DFT results

trigonal VWC (P31m); HSE06; formation energy -0.40 eV per atom